First-principles data

Compound & System & Theory & Highest Hirshfeld spin population on one Cl atom & Hirshfeld spin population on the tetrahydrofuran ligand \\
\hline
gaseous TiCl4(thf)⁺ & doublet, cation of: tetrachloro(tetrahydrofuran)titanium & ωB97X-D3(BJ) & 0.54 & 0.00 \\